When barium tantalum vanadium nitride (Ba₂TaVN₆) [#38] is calculated with LAK (remark: doubtful: it includes the strain energy of another functional's geometry), the excess enthalpy over a mechanical mixture of Cmcm BaVN₃ and Cmcm BaTaN₃ is 12.50 meV per atom.